r2SCAN predicts that the (010) face of Mo2WTa (space group Immm, orthorhombic) (4.5 Å film) has an E_surf of 3.1 J m⁻².

PBEsol gives Hf replacing Ta (4-fold site) in Ta5B2P (space group Fmmm, orthorhombic) (1 in 20) an electronic density of states near the Fermi level (within about 0.4 eV) of 0.222 states/eV per atom.

r2SCAN predicts that the (100) face of NiIr2 (space group Immm, orthorhombic) (12.1 Å film) has an E_surf of 2.9 J m⁻².

PBEsol predicts that the (11-20) surface of CsTlO2 (space group R-3m) (7.1 Å film) has an E_surf of 0.3 J m⁻².

r2SCAN gives the (001) surface of YCo4Sn6 (space group I-42m) (13.9 Å film) an E_surf of 1.0 J m⁻².

r2SCAN+D3(BJ) gives Cl substituting for S (site 5 of 6) in W2MoS6 (space group P1) (1 in 24) a length of lattice vector a of 3.178 Å, a lattice parameter b of 7.187 Å, a c lattice constant of 7.866 Å, an average nearest-neighbor distance at the 3-coordinate dopant site of 2.532 Å and a relative change in volume per atom of 0.481 %.

PBEsol gives RaS2 (space group C2/c, monoclinic) (remark: doubtful) a m_e* of 0.44 mₑ.

HSE06+D3 gives a sheet of Hf2SnSSe5 (space group Cm) (1 layer) an energy of cleavage of 0.2 J m⁻².